First-principles data

GaCr₂C (space group P6₃/mmc) / r²SCAN / mean combined spin moment of each Cr atom and the polarization it induces 1.96 μ_B
MnK₂Br₄ (space group P2₁/m) / r2SCAN+U+rVV10 / mean combined spin moment of each Mn atom and the polarization it induces 5 μ_B
ZnRh₃Cr₂ (space group Pmmm) / r²SCAN (remark: With all its spins parallel, the crystal lies 78 meV per spin above this order in r2SCAN, which is far less than in the model. So its spins don't follow the model, and none of these values can be relied on) / mean combined spin moment of each Cr atom and the polarization it induces 2.55 μ_B
MoBr2Cl (space group Pmmn) / r2SCAN+U+rVV10 / mean combined spin moment of each Mo atom and the polarization it induces 3 μ_B